Calculated properties

## Zr₃C(112̄0) surface (space group No. 166), 8.1 Å thick layer
HSE06 results
calculated band gap: 0.00 eV

## Hf₃NbV₈ (space group No. 8), neutral vanadium vacancy (Vac_V) (site 2 of 4), periodic cell with 36 atoms
HSE06 results
D(E) averaged from about 0.4 eV below to about 0.4 eV above EF: 1.058 states/eV per atom

## dihafnium sulfide (space group No. 194)
PET-OMat-S (machine-learned potential) results
cell volume per atom: 19.5 Å³/atom

## MoNiAs (space group P-62m), (10-10) surface, 20.6 Å film
PET-OMat-S (machine-learned potential) results
surface energy γ: 1.55 J/m^2

## TiW₂NbSe₈ (space group No. 187), neutral titanium on the tungsten site (TiW), periodic cell with 36 atoms
optB88-vdW results
D(E) averaged from about 0.4 eV below to about 0.4 eV above EF: 0.497 states/eV per atom

## WCr₄ (space group No. 87), neutral tungsten on the chromium site (WCr), periodic cell with 25 atoms
SCAN results
D(E) averaged from about 0.4 eV below to about 0.4 eV above EF: 0.648 states/eV per atom

## Mn₂Fe₅Co(100) surface (space group No. 107), 7.9 Å thick layer
HSE06 results
remark: doubtful
workfunction: 4.69 eV

## Co₃Ag (space group No. 187)
MACE-MPA-0 (machine-learned potential) results
remark: without LO-TO splitting
maximum zone-center phonon frequency (no LO-TO splitting): 229 cm⁻¹